First-principles data

compound, space group, case, method, remark, result
SnCs₂Cl₂At₂, I4/mmm, at p = 0.5 GPa, HSE06, -, volume 43.5 Å^3/atom
copper zinc oxide (CuZnO₂), P3m1, -2% strain applied along the [1-100] axis, r²SCAN, -, average Poisson strain 0.781 %
silver copper manganese selenide (AgCu₂MnSe₄), Aem2, -, r²SCAN, -, formation enthalpy -0.31 eV per atom
rubidium zinc chromium fluoride (RbZnCrF₆), P312, -, HSE06, -, total magnetic moment per atom 0.33 Bohr magnetons per atom
ordered Hg₀.₇₅Zn₀.₂₅S₀.₅Se₀.₅, Cmm2, -1% strain applied along the [100] axis, r²SCAN, -, volume 25.9 Å^3/atom
strontium gold antimonide (SrAu₄Sb₄), I4/m, -, HSE06, doubtful: it includes the strain energy of another functional's geometry, formation enthalpy -0.29 eV per atom
Pt-Zn compound PtZn₈, I4/mmm, cell parameters taken from PtPd₈, PBEsol, -, mean density of states in a window of roughly ±0.2 eV centred on EF 0.295 states/eV per atom
C₆H₇FO₃, P1, at p = 4 GPa, r2SCAN+D3(BJ), -, direction-averaged hole mass mh (harmonic mean) 4.803 mₑ